First-principles data

reaction Ru(hfac)2(CO)2* → Ru(hfac)2(CO)* + CO* on Ru(0001) precovered with 0.6 hfac per nm², 1.59 nm² cell, hfac: hexafluoroacetylacetonate / harmonic transition-state theory on rev-vdW-DF2 (remark: this method missed its lab check on clean surfaces' barriers; an adsorbed state may be short-lived; may be too fast, as any rise to the separated fragments isn't counted) / log10 of the forward rate constant in s⁻¹ at 200 °C 10.8 / log10 of the forward rate constant in s⁻¹ at 300 °C 11.3 / log10 of the forward rate constant in s⁻¹ at 400 °C 11.7